DFT results

| Crystal | System | Theory | Remark | Result |
|---|---|---|---|---|
| bare Ru(0001) | reaction Ru(acac)2(CO)2 → Ru(acac)(CO)2* + acac* (Ru(acac)2(CO)2 = bis(acetylacetonato)dicarbonylruthenium) at a full inhibitor layer of acetic acid (bound by AcOH → C2H3O2* + ½ H2; 7.6 per nm²), less one molecule per cell,, 1.57 nm² cell | optB88-vdW//r2SCAN+rVV10 | not checked against measurements; a surface atom is drawn up, over an unknown barrier; from a constrained structure, not a true saddle; its electronic state is in doubt | saddle-point energy relative to the isolated reactants 4.50 eV; E_TS − E_IS, with the adsorbed state as initial state (IS) 5.60 eV; shift of the transition-state energy by the inhibitor, inhibited less uninhibited surface, each at its best site 7.11 eV |
| OH-terminated wurtzite ZnO(0001) with a bridging hydroxyl density of 5.6 nm⁻² | reaction O-H* + HfCl4 → O-HfCl3* + HCl at a full inhibitor layer of (dimethylamino)trimethylsilane (bound by SiMe3(NMe2) + H* → SiC3H9* + C2H7N; 2.8 per nm²), simulation cell cross-section 1.44 nm² | r2SCAN+rVV10 | not checked against measurements; a surface atom is drawn up, over an unknown barrier; from a constrained structure, not a true saddle; other bonds change too; the polar slab has an unscreened field; the top may be a constrained point on the way into the layer | saddle-point energy relative to the isolated reactants 0.17 eV; shift of the transition-state energy by the inhibitor, inhibited less uninhibited surface, each at its best site 3.04 eV |
| pristine Cu(111) | reaction HfCl4 → HfCl3* + Cl* at a full inhibitor layer of pinacolborane (bound by HBpin → BC6H12O2* + ½ H2; 2.7 per nm²), less one molecule per cell,, simulation cell cross-section 1.48 nm² | rev-vdW-DF2//r2SCAN+rVV10 | not checked against measurements; an unconfirmed saddle; the inhibitors move aside, over an unknown barrier | saddle-point energy relative to the isolated reactants -0.86 eV; E_TS − E_IS, with the adsorbed state as initial state (IS) 0.23 eV; shift of the transition-state energy by the inhibitor, inhibited less uninhibited surface, each at its best site -0.23 eV |
| clean TiN(100) | reaction Mo(CO)6 → Mo(CO)5* + CO* at a full inhibitor layer of acetylacetone (enol) (bound by Hacac → C5H7O2* + ½ H2; 3.4 per nm²), less one molecule per cell,, simulation cell cross-section 1.78 nm² | rev-vdW-DF2//r2SCAN+rVV10 | not checked against measurements; the top may be a constrained point on the way into the layer | saddle-point energy relative to the isolated reactants 0.44 eV; E_TS − E_IS, with the adsorbed state as initial state (IS) 0.69 eV; shift of the transition-state energy by the inhibitor, inhibited less uninhibited surface, each at its best site 1.01 eV |
| bare Mo(110) | reaction [C4H9S]* + Si(OH)(OtBu)3 → OH* + [C4H9S]Si(OtBu)3 (Si(OH)(OtBu)3 = tris(tert-butoxy)(hydroxy)silane) at a full inhibitor layer of butanethiol (bound by BuSH → C4H9S* + ½ H2; 5.9 per nm²), less one molecule per cell,, 1.54 nm² cell | rev-vdW-DF2//r2SCAN+rVV10 | not checked against measurements; a surface atom is drawn up, over an unknown barrier; from a constrained structure, not a true saddle | saddle-point energy relative to the isolated reactants 7.26 eV; E_TS − E_IS, with the adsorbed state as initial state (IS) 7.95 eV |
| amorphous HfO2 with 6.7 OH per nm² | reaction O-H* + HfCl4 → O-HfCl3* + HCl at a full inhibitor layer of trichloro(propyl)silane (bound by Si(nPr)Cl3 + H* → SiC3H7Cl2* + HCl; 2.5 per nm²), less one molecule per cell,, 1.19 nm² cell | r2SCAN+rVV10 | not checked against measurements; one patch of a glass that a learned potential made | saddle-point energy relative to the isolated reactants -0.94 eV; E_TS − E_IS, with the adsorbed state as initial state (IS) 0.94 eV; shift of the transition-state energy by the inhibitor, inhibited less uninhibited surface, each at its best site 0.70 eV; E(adsorbed products) − E(separated reactants) -1.20 eV; ΔE_rxn (separated reactants → separated products) -0.91 eV |
| pristine W(110) | reaction MoF6 → MoF5* + F* at a full inhibitor layer of butylphosphonic acid (bound by BuPO3H2 → PC4H10O3* + ½ H2; 5.4 per nm²), simulation cell cross-section 1.48 nm² | rev-vdW-DF2//r2SCAN+rVV10 | not checked against measurements; from a constrained structure, not a true saddle; the inhibitors move aside, over an unknown barrier; the top may be a constrained point on the way into the layer | saddle-point energy relative to the isolated reactants 0.42 eV; shift of the transition-state energy by the inhibitor, inhibited less uninhibited surface, each at its best site 3.03 eV |
| dried amorphous SiO2, with strained, exposed Si and 1.4 free OH per nm² | reaction O-H* + HfCl4 → O-HfCl3* + HCl at a full inhibitor layer of (dimethylamino)trimethylsilane (bound by SiMe3(NMe2) → SiC3H9* + C2H6N*; 0.7 per nm²), 1.45 nm² cell | optB88-vdW//r2SCAN+rVV10 | not checked against measurements; one patch of a glass that a learned potential made; the slab has a lower form | saddle-point energy relative to the isolated reactants -0.45 eV; E_TS − E_IS, with the adsorbed state as initial state (IS) 0.59 eV; shift of the transition-state energy by the inhibitor, inhibited less uninhibited surface, each at its best site -0.02 eV; E(adsorbed products) − E(separated reactants) -0.84 eV; ΔE_rxn (separated reactants → separated products) -0.54 eV |